the reaction CuCl* + H* → Cu* + HCl* on Al/Cu-terminated θ-CuAl2(101) was studied in optB88-vdW//rev-vdW-DF2 (remark: this method puts whole depositions too far uphill), where its energy of reaction with all species adsorbed separately equals 1.39 eV. Within rev-vdW-DF2//r2SCAN+rVV10, the ligand transfer F* + AlCl(CH3)2 → Cl* + AlF(CH3)2, which hands Cl to a top Al atom (originally bonded to 5 F) on α-AlF3(01-12), 5c site (A = 1.92 nm² per surface cell) (remark: not checked against measurements) is found to have a ΔE_ads before reaction (negative if bound) of -1.92 eV. C_O near the a-HfO2/a-InGaZn4O7 interface (depth in a-HfO2 = 0.2 Å, relative to interface 1) was studied in DFT-r2SCAN (remark: one site in one model; one charge is only metastable; includes a wider rearrangement of the stack; the same calculation in HSE06 missed its lab check), where its trap energy ET − EV for the 0/-2 transition, with respect to the a-InGaZn4O7 valence band equals 2.34 eV. Within DFT-r2SCAN, one water molecule incorporated either molecularly or dissociatively (two OH) in amorphous GaZnO of composition Ga:Zn = 2:1 (at a site beside a void where it rests at charge 0 as a whole molecule, with O bonded to Zn at 2.05 Å) (remark: a learned potential made the glass; not checked against measurements, and a related check on crystals missed; one site in one model) is found to have an E_2OH − E_molecule of 0.21 eV. gaseous GeMeF (name: fluoro(methyl)germanium) was studied in binary-encounter-Bethe (BEB) theory on G0W0 levels//ωB97X-D3(BJ) (remark: this method missed its lab check), where its maximum of the total ionization cross section σ_ion(E) for electron collisions equals 7.67 Å². Within DD-PBE0 on HSE06 geometries, the complex formed by a carbon dopant on an oxygen site and a germanium dopant on an aluminum site in α-alumina (charge 0, spin 1/2, about C1 symmetry, nucleus: Ge with 1 C at 1.83 Å and 5 O at 1.88 to 2.09 Å, part of the defect, 1.83 Å from the atom with the most spin) (remark: the isotropic part lacks core polarization) is found to have an a_iso(⁷³Ge) of 28.2 MHz and an anisotropic ⁷³Ge hyperfine coupling constant b (A∥ = a + 2b) of -1.13 MHz. Within ωB97X-D3(BJ), gas-phase abstraction from Al(C2H5)3 by atomic fluorine to form Al(C2H4)(C2H5)2 and HF is found to have a ΔS_rxn at 298 K and 1 bar of 10.1 J/(mol K) and a ΔZPE_rxn of -7.5 kJ mol⁻¹. Within PBEsol ΔSCF on r2SCAN+rVV10 geometries, a surface Pd atom (bonded to 9 Pd, and to Si of the adsorbate; level with the adsorbate-free surface's top heavy atom; one of 5 alike) beside reacted Si2Cl6 (split into Cl3Si (on Pd), 2 × Cl (on Pd) and ClSi (on Pd)) on bare Pd(111) (coverage 0.95 per nm²) (remark: its lab check passed, but had no case like this; other products may be lower) is found to have a BE(Pd 3d5/2) relative to the Fermi edge with single-line experimental calibration of 335.34 eV and a XPS chemical shift of Pd 3d5/2 from the substrate component of 0.25 eV. Within r2SCAN+rVV10, the reaction Ti(Me2amd)3* + F* → Ti vacancy + TiF(Me2amd)3(g) (Me2amd = N,N'-dimethylacetamidinate) at a top Ti atom (originally bonded to 4 O and 2 F) on fluorinated anatase TiO2(101) at 10.3 F/nm² (A = 1.16 nm² per surface cell) (remark: not checked against measurements; a state may be metastable; crowded by its periodic images) is found to have a desorption energy of the volatile etch product of 3.16 eV. O-deficient orthorhombic Pca2_1 Hf0.5Zr0.5O2 with uncompensated vacancies on 3.12% of the O sites ((001) layer strained biaxially by -2%, random alloy modelled by a single Hf16Zr16O62 SQS, no domain walls, long axis as 1 and polarization direction as 3, fluorite taken as the nonpolar reference) was studied in DFT (LDA) (remark: not checked against measurements), where its d33,f along the film normal equals -3.78 pm/V. The reaction GeH3SiH3(g) → GeH2SiH3* + H* (dissociative adsorption) at the two atoms of one dimer (bare Si and bare Si) on otherwise saturated H/Si(001)-(2×1) surface (lateral cell size 2.36 nm²) was studied in r2SCAN+rVV10, where its outward dipole change Δμ per cell (TS − initial surface) equals 0.37 e Å, its Hirshfeld charge on the reacting Ge atom in the transition state equals 0.24 e, its Hirshfeld charge on the reacting H atom in the transition state equals -0.06 e and its product-state change in the outward cell dipole, referenced to the surface before the step equals 0.08 e Å. The complex formed by a magnesium dopant on a hafnium site and a silicon dopant on a hafnium site in ordered Hf0.5Zr0.5O2 (space group Pc, monoclinic) (polar orthorhombic phase, Hf and Zr in alternate (001) planes, charge -2, C1 symmetry, atom: the defect's Si, with 4 O, 1 Zr and 1 Mg as neighbours) was studied in DFT-r2SCAN, where its largest eigenvalue of the on-site force-constant matrix (all other atoms held fixed) equals 54.5 eV/Å², its intermediate principal value of the onsite force-constant tensor Φii (all other atoms clamped) equals 41.0 eV/Å² and its minimum principal value of the onsite force-constant tensor Φii (all other atoms clamped) equals 29.4 eV/Å².